Computed values

r2SCAN meta-GGA predicts that Al9 Ba1 Rh2 [P6/mmm, hexagonal] has an unscreened plasma energy of the conduction electrons of 3.41 eV, a minimum unscreened ħω_p over polarizations of 2.91 eV, a lowest plasmon energy ħω_pl of 13.67 eV, an opaque-surface solar absorptance α_sol of 45 %, a T_vis of a 10 nm film of 12 % and a spectral width of the hyperbolic regime of 0.12 eV. r2SCAN meta-GGA gives La2 P1 Pt3 [Fmmm, orthorhombic] an unscreened plasma energy of the conduction electrons of 2.17 eV, a minimum unscreened ħω_p over polarizations of 2.04 eV, a lowest plasmon energy ħω_pl of 13.02 eV, a Q_LSP (−ε′/ε″) at 633 nm of 0.07, an opaque-surface solar absorptance α_sol of 47 % and a T_vis of a 10 nm film of 32 %. r2SCAN meta-GGA predicts that As1 Bi1 Sc2 Zr2 [I4mm, tetragonal] has an unscreened plasma energy of the conduction electrons of 3.24 eV, a minimum unscreened ħω_p over polarizations of 2.30 eV, a lowest plasmon energy ħω_pl of 16.70 eV, an opaque-surface solar absorptance α_sol of 47 %, a T_vis of a 10 nm film of 33 % and a spectral width of the hyperbolic regime of 0.00 eV. r2SCAN meta-GGA predicts that Al1 Ni4 Zn3 [P4/mmm, tetragonal] has an unscreened plasma energy of the conduction electrons of 5.98 eV, a minimum unscreened ħω_p over polarizations of 5.07 eV, a lowest plasmon energy ħω_pl of 15.51 eV, a Q_LSP (−ε′/ε″) at 633 nm of 0.57, an opaque-surface solar absorptance α_sol of 37 % and a T_vis of a 10 nm film of 38 %. r2SCAN meta-GGA predicts that Co1 Mo2 Ni1 [Pmmm, orthorhombic] has an unscreened plasma energy of the conduction electrons of 5.29 eV, a minimum unscreened ħω_p over polarizations of 4.52 eV, a lowest plasmon energy ħω_pl of 16.73 eV, a Q_LSP (−ε′/ε″) at 633 nm of 0.09, an opaque-surface solar absorptance α_sol of 33 % and a T_vis of a 10 nm film of 13 %. r2SCAN meta-GGA gives Ca1 Ga7 Zn5 [Imm2, orthorhombic] an unscreened plasma energy of the conduction electrons of 6.58 eV, a minimum unscreened ħω_p over polarizations of 6.18 eV, a lowest plasmon energy ħω_pl of 13.21 eV, a Q_LSP (−ε′/ε″) at 633 nm of 1.2, an opaque-surface solar absorptance α_sol of 16 % and a T_vis of a 10 nm film of 10 %. r2SCAN meta-GGA predicts that Al7 Au2 Y3 [R-3m, rhombohedral] has an unscreened plasma energy of the conduction electrons of 3.91 eV, a minimum unscreened ħω_p over polarizations of 3.34 eV, a lowest plasmon energy ħω_pl of 14.41 eV, an opaque-surface solar absorptance α_sol of 40 %, a T_vis of a 10 nm film of 17 % and a spectral width of the hyperbolic regime of 0.00 eV. r2SCAN meta-GGA predicts that BaAu4Sn12 [Im-3] has an unscreened plasma energy of the conduction electrons of 3.08 eV, a lowest plasmon energy ħω_pl of 12.43 eV, a Q_LSP (−ε′/ε″) at 633 nm of 0.32, an opaque-surface solar absorptance α_sol of 34 %, a T_vis of a 10 nm film of 15 % and an average interband dielectric loss factor ε″ over the 800–2500 nm band of 52. r2SCAN meta-GGA predicts that Au2 Sb1 Tb5 [I4/mcm, tetragonal] has an unscreened plasma energy of the conduction electrons of 2.31 eV, a minimum unscreened ħω_p over polarizations of 2.17 eV, a lowest plasmon energy ħω_pl of 13.39 eV, a Q_LSP (−ε′/ε″) at 633 nm of 0.25, an opaque-surface solar absorptance α_sol of 46 % and a T_vis of a 10 nm film of 38 %. r2SCAN meta-GGA predicts that Cu1 Ni2 Sb1 [I4/mmm, tetragonal] has an unscreened plasma energy of the conduction electrons of 6.68 eV, a minimum unscreened ħω_p over polarizations of 6.62 eV, a lowest plasmon energy ħω_pl of 19.40 eV, an opaque-surface solar absorptance α_sol of 42 %, a T_vis of a 10 nm film of 36 % and an average interband dielectric loss factor ε″ over the 800–2500 nm band of 4.3. r2SCAN meta-GGA gives Ru1 Sb2 Zr5 [I4/mcm, tetragonal] an unscreened plasma energy of the conduction electrons of 2.45 eV, a minimum unscreened ħω_p over polarizations of 2.26 eV, a lowest plasmon energy ħω_pl of 16.49 eV, an opaque-surface solar absorptance α_sol of 46 %, a T_vis of a 10 nm film of 27 % and a spectral width of the hyperbolic regime of 0.00 eV. r²SCAN+rVV10 predicts that Cd1 Pt2 Rb2 [R-3m, rhombohedral] has an unscreened plasma energy of the conduction electrons of 4.11 eV, a minimum unscreened ħω_p over polarizations of 2.26 eV, a lowest plasmon energy ħω_pl of 5.72 eV, a Q_LSP (−ε′/ε″) at 633 nm of 0.74, an opaque-surface solar absorptance α_sol of 52 % and a T_vis of a 10 nm film of 68 %. r2SCAN meta-GGA predicts that Ga4 Mg3 Pt4 [Immm, orthorhombic] has an unscreened plasma energy of the conduction electrons of 4.79 eV, a minimum unscreened ħω_p over polarizations of 4.73 eV, a lowest plasmon energy ħω_pl of 15.07 eV, a Q_LSP (−ε′/ε″) at 633 nm of 0.85, an opaque-surface solar absorptance α_sol of 31 % and a T_vis of a 10 nm film of 30 %. r2SCAN meta-GGA predicts that Ga1 Ir1 Y2 [P4/mmm, tetragonal] has an unscreened plasma energy of the conduction electrons of 4.83 eV, a lowest plasmon energy ħω_pl of 12.53 eV, an opaque-surface solar absorptance α_sol of 44 %, a T_vis of a 10 nm film of 29 %, a spectral width of the hyperbolic regime of 0.00 eV and an average interband dielectric loss factor ε″ over the 800–2500 nm band of 30. r2SCAN meta-GGA predicts that Co2Al [Cmcm] has an unscreened plasma energy of the conduction electrons of 5.52 eV, a minimum unscreened ħω_p over polarizations of 4.82 eV, a lowest plasmon energy ħω_pl of 18.10 eV, a Q_LSP (−ε′/ε″) at 633 nm of 0.23, an opaque-surface solar absorptance α_sol of 39 % and a T_vis of a 10 nm film of 31 %. r2SCAN meta-GGA predicts that Ca2Pt4ZnSn3 [P-4m2] has an unscreened plasma energy of the conduction electrons of 4.59 eV, a minimum unscreened ħω_p over polarizations of 3.20 eV, a lowest plasmon energy ħω_pl of 12.64 eV, a Q_LSP (−ε′/ε″) at 633 nm of 0.97, an opaque-surface solar absorptance α_sol of 35 % and a T_vis of a 10 nm film of 42 %.